Calculated properties

Within LAK on r²SCAN geometries, a Ga atom (bonded to 4 O at 1.83 to 1.86 Å) in amorphous Ga-Zn oxide (Ga:Zn = 5:1) (defect-free, quenched sample 3) (remark: such values missed their lab check; a learned potential made the glass) is found to have a quadrupole coupling C_Q of ⁷¹Ga of 4.0 MHz.
A Ga atom (neighbours O at 1.93, 1.93, 1.95, 1.97 and 2.25 Å; H at 1.89 Å; nearest metal Ga at 2.97 Å; 1.89 Å from the defect) at interstitial H (charge -1; as H on metal; nearest metals Ga at 1.9 Å, In at 1.9 Å, Ga at 3.0 Å, Ga at 3.2 Å and Ga at 3.5 Å) in a-InGaO (In:Ga = 1:5) was studied in DFT (r2SCAN) (remark: such values missed their lab check; a learned potential made the glass; usually not the lowest form at this charge), where its quadrupole coupling C_Q of ⁷¹Ga equals -10.5 MHz and its field-gradient asymmetry η equals 0.17.
A Ga atom (bonded to 4 O; 3.39 Å from the defect) (the higher in coupling of 2 such) at interstitial H (charge -1; as a hydroxyl; nearest metals Ga at 2.4 Å, Ga at 2.6 Å, Ga at 3.0 Å, Ga at 3.4 Å and Ga at 3.4 Å) in amorphous Ga2O3 was studied in DFT (r2SCAN) (remark: such values missed their lab check; a learned potential made the glass; metals trap two of the electrons; includes a lasting rearrangement of the glass), where its quadrupole coupling C_Q of ⁷¹Ga equals -15.0 MHz and its field-gradient asymmetry η equals 0.16.
A Ga atom (bonded to 5 O; to 4 O without the defect; 3.81 Å from the defect) at interstitial H (charge +1; as a hydroxyl; nearest metals Ga at 2.5 Å, Ga at 2.6 Å, Ga at 2.8 Å, Ga at 2.9 Å and In at 3.1 Å) in a-InGaO (In:Ga = 1:2) was studied in HSE06 on r²SCAN geometries (remark: such values missed their lab check; a learned potential made the glass; includes a lasting rearrangement of the glass), where its quadrupole coupling C_Q of ⁷¹Ga equals -17.4 MHz.
Within DFT (r2SCAN), a Ga atom (bonded to 4 O; 3.85 Å from the defect) at an O vacancy holding one H (charge -1; as H on metal; the missing O was bonded to 2 Ga and 1 Zn; nearest metals Ga at 1.6 Å, Zn at 1.8 Å, Ga at 3.1 Å, Zn at 3.4 Å and Ga at 3.5 Å) in a-GaZnO (Ga:Zn = 2:1) (remark: such values missed their lab check; a learned potential made the glass; metals trap two of the electrons) is found to have a quadrupole coupling C_Q of ⁷¹Ga of -17.2 MHz and a field-gradient asymmetry η of 0.15.
Within LAK on r²SCAN geometries, a Ga atom (bonded to 4 O; 2.89 Å from the defect) at an O vacancy (charge +2; the missing O was bonded to 2 Ga and 1 Zn; nearest metals Zn at 1.5 Å, Ga at 2.1 Å, Ga at 2.9 Å, Zn at 3.1 Å and Ga at 3.3 Å) in a-GaZnO (Ga:Zn = 1:1) (remark: such values missed their lab check; a learned potential made the glass; includes a lasting rearrangement of the glass) is found to have a quadrupole coupling C_Q of ⁷¹Ga of -17.6 MHz.
Within LAK on r²SCAN geometries, a Ga atom (neighbours O at 1.87, 1.88 and 1.90 Å; H at 1.55 Å; nearest metal Zn at 2.83 Å; 1.55 Å from the defect) at an O vacancy holding two H (charge 0; as two H on metals; the missing O was bonded to 3 Ga; nearest metals Ga at 2.1 Å, Ga at 2.3 Å, Ga at 2.9 Å, Zn at 3.0 Å and Ga at 3.2 Å) in amorphous In-Ga-Zn-O (In:Ga:Zn = 1:4:1) (remark: such values missed their lab check; a learned potential made the glass; includes a lasting rearrangement of the glass) is found to have a quadrupole coupling C_Q of ⁷¹Ga of -25.8 MHz and a field-gradient asymmetry η of 0.48.
Within LAK on r²SCAN geometries, a Ga atom (bonded to 5 O at 1.85 to 2.23 Å) in amorphous In-Ga-Zn-O (In:Ga:Zn = 2:3:1) (defect-free, quenched sample 6) (remark: such values missed their lab check; a learned potential made the glass) is found to have a quadrupole coupling C_Q of ⁷¹Ga of -20.8 MHz.